DFT results

Formula	System	Functional	Remark	Core-level In 3d binding-energy shift (relative to its element's mean in the defect-free film) [eV]
amorphous InGaZnO$_{4}$ generated with a cooling rate of 270 K/ps	In atom (with a share of the trapped electrons; neighbours O at 2.07, 2.07 and 2.14 Å; nearest metal In at 2.66 Å; 2.84 Å from the defect) at an O vacancy holding one H (charge -1; as H on metal; the missing O was bonded to 1 In, 1 Ga and 1 Zn; nearest metals Zn at 1.5 Å, Ga at 2.0 Å, In at 2.8 Å, In at 3.2 Å and Ga at 3.3 Å)	HSE06 ΔSCF on r2SCAN geometries	not checked against measurements; a learned potential made the glass; it may ionize in a larger cell; metals trap two of the electrons, and in HSE06 such forms are almost never as stable as charge +1; without the cell's charged background, about 0.2 eV higher per unit of positive charge	-0.50